Computed values

Formula & Case & Method & Remark & Expansion (+) or contraction (−) of the 1–2 cation layer spacing relative to bulk (numbering starts at the outermost layer, both faces averaged) [%] & Expansion (+) or contraction (−) of the 2–3 cation layer spacing relative to bulk (numbering starts at the outermost layer, both faces averaged) [%] & Expansion (+) or contraction (−) of the 3–4 cation layer spacing relative to bulk (numbering starts at the outermost layer, both faces averaged) [%] \\
\hline
free-standing (100) slab of polar orthorhombic (Pca21) ZrO2 with 6 cation layers & top and bottom surfaces each with 2 adsorbed H2O per 26 Å² cell, polar direction c & r²SCAN+rVV10 & not checked against measurements & 0.8 & 0.1 & 0.1 \\
free-standing (110) slab of tetragonal (P42/nmc) HfO2 with 6 cation layers & HCl adsorbed on both surfaces at 2 per 26 Å² each, indexed to lattice parameters 3.6, 3.6 and 5.2 Å & r²SCAN+rVV10 & not checked against measurements; it may have no barrier to the lower form; only metastable & -1.0 & 1.0 & 0.2 \\